According to HSE06 (relaxed in HSE06), H_i in a-In-Zn-O (In:Zn = 1:5) (remark: a learned potential made the glass; not checked against measurements; some of its traps are shallow in r2SCAN, and may ionise in a larger cell) has a standard deviation across sites of the energy of a hydroxyl next to two trapped electrons relative to the hydride in charge state -1 of 0.44 eV.
At the DFT (r2SCAN) level, hydrogen interstitial defect in amorphous In-Al-Zn oxide of metal composition In:Al:Zn = 3:1:2 (remark: a learned potential made the glass; not checked against measurements; some of its traps are shallow in r2SCAN, and may ionise in a larger cell) shows a standard deviation across sites of the energy of a hydroxyl next to two trapped electrons relative to the hydride in charge state -1 of 0.35 eV.